ordered Hg0.5Cd0.5O (C2/m), (11-1)-oriented surface | DFT (r2SCAN) | surface energy per unit area 0.42 J m-2
ZnNiGe2O6 (C2/c) | r2SCAN+U | ρ_calc 5.54 g/cm3 | decomposition energy ΔE_d (compound minus competing phases) 46 meV atom⁻¹
TiCuSiAs (P4/nmm) | DFT (r2SCAN) | ρ_calc 6.11 g/cm3 | decomposition energy ΔE_d (compound minus competing phases) 47 meV atom⁻¹ | cohesive energy 4.54 eV atom⁻¹ | density of states at the Fermi level 0.24 per eV per atom
YInN2 (Pmma) | full matrix elements in PBEsol, on HSE06's bands | μ_n computed using full matrix elements 390 cm2/V·s